Within SCAN, SiSn [F-43m] is found to have a computed energy gap of 0.72 eV.
Experimentally, unstrained Se (P3121) has a band gap of 1.8 eV (298 K). selenium [P3_121] (+2% biaxial strain in the (0001) plane, other dimensions held) was studied in DFT-HSE06, where its computed energy gap equals 1.23 eV.
HfGeSi [Fdd2] was studied in AM05, where its computed energy gap equals 0.00 eV.
Within DFT-PBE, Ag4SrPSb [R3m] (-3% biaxial strain in the (0001) plane, other dimensions held) is found to have a computed energy gap of 0.00 eV.
Within HSE06@PBE, AlSr2SbO6 [Fm-3m] (at 15 GPa) is found to have a computed energy gap of 4.62 eV.
ZrI4 [P2/c] (+2.4% uniaxial strain along [100], other dimensions held) was studied in DFT-HSE06, where its computed energy gap equals 2.61 eV.
SrTi2HfO6 [R32] (at 3 GPa) was studied in DFT-PBE, where its computed energy gap equals 0.00 eV.
AlInAsSb [R3m] was studied in r2SCAN+D3(BJ), where its computed energy gap equals 0.51 eV.
Within DFT-PBEsol, ScSi2NbO8 [I-4m2] is found to have a computed energy gap of 2.81 eV.
GaIn4CuS8 [F-43m] (-2% biaxial strain in the (111) plane) was studied in rev-vdW-DF2, where its computed energy gap equals 0.00 eV.
Ga6SbPTe4 [C2/m] was studied in DFT-PBEsol, where its computed energy gap equals 0.00 eV.
Within optB88-vdW, NiPtTe2 [R3m] is found to have a computed energy gap of 0.00 eV.
Within DFT-PBEsol, Bi4Au2YLa [P4mm] (+1% uniaxial strain along [100]) is found to have a computed energy gap of 0.00 eV.
Within rev-vdW-DF2, NbSiC2 [P-3m1] is found to have a computed energy gap of 0.00 eV.
Within HSE06@PBE, ZnCd3Se4 [Cm] (+1% biaxial strain in the (010) plane) is found to have a computed energy gap of 1.47 eV.
As measured, unstrained NiF2 (P42/mnm) has a band gap of 9.0 eV. rutile nickel fluoride [P4_2/mnm] (+2.4% biaxial strain in the (001) plane) was studied in PBE+U, where its computed energy gap equals 5.29 eV.